Simulation summary

Task: estimate the r2SCAN+rVV10 result for RbK4CuO2Se (space group P4/mmm, No. 123).
Answer: theoretical least direct gap 1.42 eV

Q: What does DFT (r2SCAN) give for La2Cu4AuGa3 (space group P-4m2, No. 115)?
A: The states at Fermi level with spin-orbit coupling is 0.57 per eV per atom.

Q: What does r2SCAN+rVV10 give for K3NdHo2S6 (space group C2/m, No. 12)?
A: The nearest neighbours (Ho–S) is 2.75 Å, the nearest neighbours (Nd–S) is 2.84 Å and the nearest neighbours (K–S) is 3.12 Å.

Task: estimate the DFT (r2SCAN) result for Ca2YAg3 (space group Cmmm, No. 65).
Answer: absorption of a small sphere in water (400 to 700 nm) 44 μm²/μm³ and absorption of a small sphere in water (700 to 1350 nm) 7.0 μm²/μm³

Q: What does r2SCAN+rVV10 give for La5Ga2Te2 (space group Cmce, No. 64)?
A: The theoretical band gap with spin-orbit coupling is 0.00 eV.

Q: What does DFT (r2SCAN) give for Zr5Ga3O (space group P63/mcm, No. 193)?
A: The quadrupole coupling size (O) is 0.237 MHz and the highest NQR line (O) is 0.071 MHz.

Task: estimate the DFT (r2SCAN) result for V2Ni3Pd4 (space group C2/m, No. 12).
Answer: field gradient Vzz (V) 0.85 ×10²¹ V/m², field gradient's asymmetry (V) 0.16, quadrupole coupling size (V) 1.07 MHz and highest NQR line (V) 0.228 MHz

Task: estimate the DFT (r2SCAN) result for ordered Mg3In0.5Ga0.5 (space group P4/mmm, No. 123).
Answer: nearest neighbours (Mg–Ga) 3.05 Å, nearest neighbours (Mg–Mg) 3.05 Å and nearest neighbours (Mg–In) 3.11 Å

Q: What does r2SCAN+rVV10 shifted to the HSE06 gap give for C11H11F3N2O4S (space group P-1, No. 2)?
A: The refractive index at 589 nm (at 31° from c) is 1.48, the refractive index at 589 nm (at 12° from b) is 1.74 and the refractive index at 589 nm (at 37° from a) is 1.99.

Q: What does DFT (r2SCAN) give for CuSeO3 (space group P-1)?
A: The nearest neighbours (Se–O) is 1.67 Å and the nearest neighbours (Cu–O) is 1.91 Å.

Task: estimate the DFT (r2SCAN) result for YAu3Al (space group P21/m).
Answer: absorption of a small sphere in water (400 to 700 nm) 20 μm²/μm³ and absorption of a small sphere in water (700 to 1350 nm) 4.2 μm²/μm³

Task: estimate the r2SCAN+rVV10 result for C4H5DyN2O7S (space group P21/c).
Answer: field gradient Vzz (S) 2.03 ×10²¹ V/m², field gradient's asymmetry (S) 0.97, quadrupole coupling size (S) 3.40 MHz and highest NQR line (S) 1.95 MHz

Q: What does r2SCAN shifted to the HSE06 gap give for MgSc2HfN4 (space group P2/m, No. 10)?
A: The refractive index at 589 nm (at 32° from a) is 3.27, the refractive index at 589 nm (along b) is 3.62 and the refractive index at 589 nm (at 51° from c) is 3.69.

Task: estimate the DFT (r2SCAN) result for Ta4Rh5Sb5 (space group I-4, No. 82).
Answer: gap slope with pressure 2.6 meV/GPa, theoretical gap slope with log volume -0.41 eV, theoretical least direct gap slope with log volume -0.34 eV and hydrostatic bulk modulus 158 GPa

Q: What does DFT (r2SCAN) give for Sc3GeTe2 (space group C2/c, No. 15)?
A: The field gradient Vzz (Ge) is -1.87 ×10²¹ V/m², the field gradient's asymmetry (Ge) is 0.07, the quadrupole coupling size (Ge) is 8.85 MHz and the highest NQR line (Ge) is 1.47 MHz.

Measurements on PbSeO3 (P21/m) find a band gap of 3.17 eV.
Task: estimate the hybrid DFT (HSE06) result for PbSeO3 (space group P21/m).
Answer: theoretical band gap 4.12 eV